First-principles data

- NbTi2Zr4N7 [R-3m], carbon at the nitrogen position (site 3 of 4), x_C = 14.3%: DFT (PBEsol) mean density of states in a window of roughly ±0.4 eV centred on EF 0.361 states/eV per atom
- Ti4NbRu5 [P4/mmm], (110) surface, 6.5 Å film: DFT (r2SCAN) mean nearest-neighbour distance 2.608 Å, distance between the top and bottom atomic planes of the slab 4.604 Å, shortest nearest-neighbor distance 2.540 Å